Calculated properties

| Compound | Space group | Case | Functional | Remark | Result | experiment |
|---|---|---|---|---|---|---|
| Hf3Ge3N8 | R-3m, No. 166 | - | r2SCAN+D3(BJ) | - | volume 11.6 Å³/atom | - |
| LaZnSi | P63/mmc, No. 194 | - | r²SCAN | - | density of states within about 0.2 eV of the Fermi level 0.637 states/eV per atom; shear modulus (Hill average) 62.47 GPa; Young's modulus (Hill average) 149.2 GPa; elastic constant C11 180.7 GPa; elastic constant C12 40.21 GPa; elastic constant C13 41.86 GPa | - |
| CsCoS2 | Immm, No. 71 | -2.4% [001] uniaxial strain | MACE-MPA-0 (machine-learned potential) | doubtful: it relaxed to a cell whose proportions differ from the given one's by over 8%; without LO-TO splitting | highest zone-center phonon 313 cm-1 | - |
| CoFBr | P21/m, No. 11 | - | r2SCAN+rVV10 | - | lattice constant a 5.612 Å; lattice constant b 3.477 Å; lattice constant c 6.021 Å; density 4.723 g/cm³; mean distance to the nearest neighbour 2.184 Å; mean distance from Co to its 3 nearest neighbours 2.075 Å | - |
| In5GaP2Sb4 | Cm, No. 8 | - | HSE06 | - | formation energy -0.23 eV/atom | - |
| tetragonal zirconium oxide | - | +1% biaxial strain parallel to (100) | vdW-DF | - | calculated smallest direct gap 4.089 eV | ZrO2 (tetragonal, P42/nmc): smallest direct gap = 5.87 eV (film, nanostructure, 5 nm layers in Al2O3 nanolaminate, Al2O3 absorption subtracted, optical transmission and reflection) |
| rock-salt CaO | Fm-3m | -1% biaxial strain in the (111) plane | HSE06 | - | calculated band gap 5.23 eV | unstrained CaO (Fm-3m): band gap = 7.0 eV |
| CaLu2AlO | P4/mmm | - | LDA | - | formation energy -1.48 eV/atom | - |